C_Ge–P_Ge in Ge-I was studied in HSE06, where its net spin moment (charge +1) equals 0 μB, its net spin moment (charge 0) equals 1 μB and its net spin moment (charge -1) equals 0 μB.